Simulation summary

crystal	system	functional	remark	trap energy ET − EV for the +1/0 transition, with respect to the a-Si3N4 valence band [eV]	trap energy ET − EV for the 0/-1 transition, with respect to the a-Si3N4 valence band [eV]
interstitial nitrogen near the interface of SiO2 on Si3N4	1.2 Å from interface 1 in a-SiO2, bonded to 1 N for q = +3 and to 3 Si for q = -3	TASK	one site in one model; the defect moves or rebonds away from this site; its depth differs with its charge; the same calculation in HSE06 missed its lab check	0.15	0.98